First-principles data

Formula, Symmetry, System, Method, Remark, Result
Ru (ruthenium), -, "silver on a lattice site, 6.25% Ag", DFT-HSE06, -, "near-Fermi-level density of states (DOS, window half-width ≈ 0.4 eV) 0.726 states/eV per atom"
trigonal BaMgAu2Al2, #164, "(11-20) slab, 9.0 Å film", mBEEF, -, "near-Fermi-level density of states (DOS, window half-width ≈ 0.2 eV) 0.400 states/eV per atom"
ScHfTi2Sb2, I4mm, -, DFT-PBEsol, -, "near-Fermi-level density of states (DOS, window half-width ≈ 0.4 eV) 0.821 states/eV per atom"
orthorhombic Ca2In3, #43, "zinc-on-indium substitution (site 1 of 2), 1 in 18", PET-MAD-S 1.6 (machine-learned potential), -, energy of substitution 0.46 eV
monoclinic LiLa2MoO6, #14, -, DFT-PBEsol, -, largest local magnetic moment (spin contribution) 0.512 μ_B
orthorhombic Cd3ZnSeTe3, #25, "antimony-on-cadmium substitution (next to 1 Se and 3 Te), 1 in 12", DFT (LDA), "doubtful: the moment doesn't fit the electron count, so bands are partly filled on this k-mesh", M_tot per cell 0.750 μ_B; largest local magnetic moment (spin contribution) 0.385 μ_B
orthorhombic SrAl, #63, "neutral strontium vacancy, 32-atom cell", optB88-vdW, -, "near-Fermi-level density of states (DOS, window half-width ≈ 0.4 eV) 0.718 states/eV per atom"
U2N2ICl, P4mm, -, optPBE-vdW, doubtful, calculated E_gap 0.00 eV
cubic LiBa2RuO6, #225, "(1 1 0) slab, 5.6 Å film", DFT-r2SCAN, -, net magnetization 0.10 Bohr magnetons per atom
Cd4FeOSe4, I-4, "(100) surface, 4.5 Å film", DFT-r2SCAN, -, E_vac − E_VBM 5.23 eV
Zr2PdGa, P4/mmm, "(110) surface, 8.5 Å film", DFT-r2SCAN, -, "near-Fermi-level density of states (DOS, window half-width ≈ 0.2 eV) 0.993 states/eV per atom"
trigonal RuCoAg2, #164, "magnesium-on-silver substitution (next to 9 Ag and 3 Ru), 6.25% Mg", DFT-PBEsol, -, "near-Fermi-level density of states (DOS, window half-width ≈ 0.4 eV) 0.958 states/eV per atom; degree of spin polarisation around EF -21.47 %; M_tot per cell 16.76 μ_B; largest local magnetic moment (spin contribution) 1.722 μ_B"
tetragonal Rh3Si, #140, "(1 0 1) slab, 8.6 Å film", rev-vdW-DF2, -, work function Φ 5.21 eV
tetragonal LuFe2Si2, #139, "(1 0 0) slab, 5.8 Å film", DFT-HSE06, doubtful: it includes the strain energy of another functional's geometry, specific surface energy 1.26 J/m^2
tetragonal Sc5Co4Cu, #123, -, SevenNet-l3i5 (machine-learned potential), -, lowest ω_opt(Γ) (< 0 if imaginary) 43.91 cm^-1
hexagonal LaAgPb, #186, "(11-20) slab, 7.3 Å film", DFT-PBEsol, -, calculated E_gap 0.00 eV
tetragonal PdCoGe, #129, -, DFT-r2SCAN, -, net magnetization 0.29 Bohr magnetons per atom
vacancy-ordered double perovskite rubidium hexabromopalladate, #225, "(1 1 0) slab, 7.3 Å film", HISS, -, calculated Eg^dir 2.427 eV
orthorhombic Ti2RuNiGe2, #31, "(1 1 0) slab, 9.7 Å film", DFT-r2SCAN, -, average nearest-neighbor distance ⟨dNN⟩ 2.395 Å; separation of the film's two opposite outermost atomic planes 9.334 Å; minimum interatomic distance 2.294 Å
HBiSe2O6, -, "neutral selenium vacancy (site 1 of 2) in a sheet, 30-atom cell, from the pure elements", MACE-MPA-0 (machine-learned potential), -, E_f 3.53 eV
trigonal HfSn2S6, #162, "2D sheet, 2 layers", HSE06+D3, -, cleavage energy Ecl 0.22 J/m^2
orthorhombic Mg2CdS3, #43, "(0 1 0) slab, 6.0 Å film", DFT-HSE06, -, average nearest-neighbor distance ⟨dNN⟩ 2.400 Å; separation of the film's two opposite outermost atomic planes 4.165 Å; minimum interatomic distance 2.362 Å
Rh2In3, -, "(0001) film, about 11 Å thick, with Cd for the outermost In", DFT-r2SCAN, -, calculated E_gap 0.00 eV
orthorhombic ordered Hg0.5Zn0.5S, #33, -, DFT-PBEsol, -, electron effective mass 0.08 m_0
cubic HfFe2Ge, #225, "neutral germanium vacancy, 32-atom cell, from the pure elements", PET-OMat-S (machine-learned potential), -, E_f 4.44 eV
tetragonal Rh3PtAl4, #123, -, DFT-HSE06, -, "near-Fermi-level density of states (DOS, window half-width ≈ 0.4 eV) 0.222 states/eV per atom"
Ti6RuFe, -, "thin (100)-oriented layer, about 11 Å thick ({110} on the underlying tetragonal axes)", DFT-HSE06, -, calculated E_gap 0.00 eV
tetragonal TaRuCu2, #139, "(1 0 0) slab, 3.6 Å film", DFT-HSE06, doubtful: it includes the strain energy of another functional's geometry, specific surface energy 2.16 J/m^2
tetragonal La2FeGaC, #123, -, DFT-PBEsol, -, net magnetization 0.06 Bohr magnetons per atom
La2AgP2O, C2/m, -, DFT-PBEsol, without LO-TO splitting, ω_max(Γ) 443 cm^-1
Al2SiO5, Pnnm, "H substituting for O (site 4 of 4), 1 in 20", DFT-r2SCAN, -, energy of substitution 7.59 eV
SnPbSeTe, I-4m2, -, v2-sregTM, -, optical reflectance for 589 nm light 63.33 %; 589 nm refractive index 5.171; extinction coefficient k at 589 nm 4.280; 193 nm refractive index 1.256; extinction coefficient k at 193 nm 1.823